Pt(111)-(2×2) with 0.25 ML of O in fcc sites, surface Pt atom (bonded to 12 Pt; 3.5 Å below the surface's top heavy atom; one of 16 alike) by r2SCAN+rVV10 -> Pt-Pt bond length (min) 2.75 Å, longest Pt–Pt bond 2.87 Å